First-principles data

We ran DFT (PBE) on TaNbMo2Ir4Si4 (Pm) (remark: doubtful: it includes the strain energy of another functional's geometry) and found that its ΔE_mix vs. Pmc21 TaMoIr2Si2 and Pmc21 NbMoIr2Si2 is -0.397 meV per atom.